First-principles data

r2SCAN+rVV10 shifted to the HSE06 gap predicts that WMo2Se2S4 (space group P3m1) has a refractive index n (λ → ∞) of 3.44, an ε_∞ of 11.8, a 589 nm refractive index of 4.12, a Δn (long-wavelength limit) of 0.789, a birefringence at a wavelength of 589 nm of 1.354 and a direct absorption edge (α = 1 μm⁻¹) of 1.87 eV. r2SCAN+rVV10 shifted to the HSE06 gap gives C16H13BN2 (space group P21) a refractive index n (λ → ∞) of 1.93, an ε_∞ of 3.72, a 589 nm refractive index of 2.04, a Δn (long-wavelength limit) of 0.364, a birefringence at a wavelength of 589 nm of 0.445 and a constringence of 9.8. r2SCAN+U shifted to the HSE06 gap predicts that Ca2ScWO6 (space group P21/c) has a refractive index n (λ → ∞) of 2.22, an ε_∞ of 4.91, a 589 nm refractive index of 1.86, a Δn (long-wavelength limit) of 0.045, a birefringence at a wavelength of 589 nm of 0.315 and a direct absorption edge (α = 1 μm⁻¹) of 1.64 eV. r2SCAN shifted to the HSE06 gap gives Sr2ErRuO6 (space group P21/c) a refractive index n (λ → ∞) of 2.22, an ε_∞ of 4.91, a 589 nm refractive index of 2.36, a Δn (long-wavelength limit) of 0.024, a birefringence at a wavelength of 589 nm of 0.049 and a direct absorption edge (α = 1 μm⁻¹) of 2.88 eV. r2SCAN+rVV10 shifted to the HSE06 gap gives Na3PuCl8 (space group P2) a refractive index n (λ → ∞) of 1.71, an ε_∞ of 2.94, a 589 nm refractive index of 1.77, a Δn (long-wavelength limit) of 0.117, a birefringence at a wavelength of 589 nm of 0.168 and a direct absorption edge (α = 1 μm⁻¹) of 2.62 eV. r2SCAN+U+rVV10 shifted to the HSE06 gap predicts that MgMoF6 (space group C2/m) has a refractive index n (λ → ∞) of 1.58, an ε_∞ of 2.51, a 589 nm refractive index of 1.60, a Δn (long-wavelength limit) of 0.075, a birefringence at a wavelength of 589 nm of 0.079 and a direct absorption edge (α = 1 μm⁻¹) of 4.75 eV. r2SCAN shifted to the HSE06 gap predicts that Ca3Si2As4 (space group C2/c) has a refractive index n (λ → ∞) of 3.01, an ε_∞ of 9.07, a 589 nm refractive index of 3.69, a Δn (long-wavelength limit) of 0.246, a birefringence at a wavelength of 589 nm of 0.298 and a direct absorption edge (α = 1 μm⁻¹) of 1.91 eV. r2SCAN shifted to the HSE06 gap predicts that Li4SmDy3S8 (space group R-3m) has a refractive index n (λ → ∞) of 2.34, an ε_∞ of 5.46, a 589 nm refractive index of 2.46, a Δn (long-wavelength limit) of 0.099, a birefringence at a wavelength of 589 nm of 0.121 and a constringence of 14. r2SCAN+U shifted to the HSE06 gap gives ZnNiP4O12 (space group C2/c) a refractive index n (λ → ∞) of 1.64, an ε_∞ of 2.68, a 589 nm refractive index of 1.65, a Δn (long-wavelength limit) of 0.024, a birefringence at a wavelength of 589 nm of 0.025 and a constringence of 76. r2SCAN+rVV10 shifted to the HSE06 gap gives SeAt (space group P-1) a refractive index n (λ → ∞) of 3.23, an ε_∞ of 10.4, a 589 nm refractive index of 3.29, a Δn (long-wavelength limit) of 1.537, a birefringence at a wavelength of 589 nm of 1.582 and a direct absorption edge (α = 1 μm⁻¹) of 1.49 eV. r2SCAN shifted to the HSE06 gap predicts that SrSbO2Cl (space group Cmcm) has a refractive index n (λ → ∞) of 1.97, an ε_∞ of 3.86, a 589 nm refractive index of 2.01, a Δn (long-wavelength limit) of 0.110, a birefringence at a wavelength of 589 nm of 0.119 and a constringence of 30. r2SCAN+U shifted to the HSE06 gap gives MgVO3 (space group Cmcm) a refractive index n (λ → ∞) of 1.77, an ε_∞ of 3.14, a 589 nm refractive index of 1.80, a Δn (long-wavelength limit) of 0.186, a birefringence at a wavelength of 589 nm of 0.200 and a constringence of 33. r2SCAN+rVV10 shifted to the HSE06 gap gives Tl2PmSmSe4 (space group P2/m) a refractive index n (λ → ∞) of 2.74, an ε_∞ of 7.48, a 589 nm refractive index of 3.00, a Δn (long-wavelength limit) of 0.053, a birefringence at a wavelength of 589 nm of 0.069 and a direct absorption edge (α = 1 μm⁻¹) of 2.69 eV. r2SCAN shifted to the HSE06 gap with spin–orbit coupling gives TlAcI (space group P-3m1) a refractive index n (λ → ∞) of 3.61, an ε_∞ of 13.0, a 589 nm refractive index of 3.53, a Δn (long-wavelength limit) of 0.697, a birefringence at a wavelength of 589 nm of 0.195 and a direct absorption edge (α = 1 μm⁻¹) of 0.73 eV. r2SCAN+U+rVV10 shifted to the HSE06 gap gives FeCl2F2 (space group Cmmm) a refractive index n (λ → ∞) of 2.75, an ε_∞ of 7.56, a Δn (long-wavelength limit) of 2.435, a birefringence at a wavelength of 589 nm of 6.868, a direct absorption edge (α = 1 μm⁻¹) of 1.82 eV and a calculated onset–gap separation (E_onset − E_gap) of 0.04 eV. r2SCAN+rVV10 shifted to the HSE06 gap predicts that RbIO2Cl2 (space group Cmcm) has a refractive index n (λ → ∞) of 1.82, an ε_∞ of 3.32, a 589 nm refractive index of 1.88, a Δn (long-wavelength limit) of 0.432, a birefringence at a wavelength of 589 nm of 0.511 and a constringence of 19. r2SCAN+rVV10 shifted to the HSE06 gap predicts that RbPuBr5 (space group C2/c) has a refractive index n (λ → ∞) of 1.97, an ε_∞ of 3.87, a 589 nm refractive index of 2.32, a Δn (long-wavelength limit) of 0.186, a birefringence at a wavelength of 589 nm of 0.602 and a direct absorption edge (α = 1 μm⁻¹) of 2.05 eV. r2SCAN+U shifted to the HSE06 gap gives CoTa3(PO4)6 (space group P1) a refractive index n (λ → ∞) of 1.74, an ε_∞ of 3.01, a 589 nm refractive index of 1.78, a Δn (long-wavelength limit) of 0.029, a birefringence at a wavelength of 589 nm of 0.039 and a constringence of 23. r2SCAN+U+rVV10 shifted to the HSE06 gap predicts that RbTl2VCl6 (space group R-3) has a refractive index n (λ → ∞) of 1.85, an ε_∞ of 3.41, a 589 nm refractive index of 1.89, a Δn (long-wavelength limit) of 0.014, a birefringence at a wavelength of 589 nm of 0.022 and a constringence of 24. r2SCAN+rVV10 shifted to the HSE06 gap predicts that Ca6Te5Se (space group C2/m) has a refractive index n (λ → ∞) of 2.41, an ε_∞ of 5.79, a 589 nm refractive index of 2.57, a Δn (long-wavelength limit) of 0.001, a birefringence at a wavelength of 589 nm of 0.001 and a direct absorption edge (α = 1 μm⁻¹) of 3.33 eV. r2SCAN+rVV10 shifted to the HSE06 gap predicts that CsAgScCl5 (space group C2/c) has a refractive index n (λ → ∞) of 1.79, an ε_∞ of 3.19, a 589 nm refractive index of 1.82, a Δn (long-wavelength limit) of 0.054, a birefringence at a wavelength of 589 nm of 0.062 and a constringence of 28. r2SCAN shifted to the HSE06 gap predicts that Ta9O21(PO4) (space group I-4) has a refractive index n (λ → ∞) of 2.04, an ε_∞ of 4.15, a 589 nm refractive index of 2.09, a Δn (long-wavelength limit) of 0.048, a birefringence at a wavelength of 589 nm of 0.052 and a constringence of 28. r2SCAN shifted to the HSE06 gap gives CaCuF5 (space group C2/c) a refractive index n (λ → ∞) of 1.61, an ε_∞ of 2.60, a 589 nm refractive index of 1.66, a Δn (long-wavelength limit) of 0.109, a birefringence at a wavelength of 589 nm of 0.153 and a constringence of 15. r2SCAN shifted to the HSE06 gap with spin–orbit coupling gives Li6BiP (space group R-3m) a refractive index n (λ → ∞) of 2.94, an ε_∞ of 8.66, a 589 nm refractive index of 3.44, a Δn (long-wavelength limit) of 0.010, a birefringence at a wavelength of 589 nm of 0.010 and a direct absorption edge (α = 1 μm⁻¹) of 2.12 eV.